First-principles data

[rVV10] AtBi (space group C2/m), tellurium incorporated on the bismuth sublattice (5-fold site), 1 in 12 (remark: doubtful): substitution energy = 0.88 eV
[r²SCAN+SOC] Ti-Nb-Al compound Ti2NbAl9 (space group I4/mmm), vanadium incorporated on the titanium sublattice, 1 in 8 (remark: doubtful: it includes the strain energy of another functional's geometry): substitution energy = 0.49 eV
[DFT-HSE06] Rb3CrO8 (space group I-42m), Mn substituting for Cr, 1 in 4: substitution energy = 2.37 eV
[DFT-PBEsol] Cd3HgSe2Te2 (space group Pm), antimony incorporated on the selenium sublattice (next to 3 Cd and 1 Hg), 1 in 8: substitution energy = 1.67 eV
[DFT-HSE06] K2CaHfSe4 (space group P2/m), Rb substituting for K (site 2 of 2), 1 in 8 (remark: doubtful: it includes the strain energy of another functional's geometry): substitution energy = 0.23 eV
[DFT-PBEsol] Au3Cu (space group C2/m), Hg substituting for Au (site 2 of 3), 1 in 24: substitution energy = 0.23 eV
[WC] Ca3Au8Si3 (space group P-1), Cu substituting for Au (site 4 of 4), 1 in 16 (remark: doubtful: it includes the strain energy of another functional's geometry): substitution energy = 0.33 eV
[r²SCAN+SOC] HfIrCuAl (space group F-43m), Zr substituting for Hf, 1 in 8: substitution energy = 0.09 eV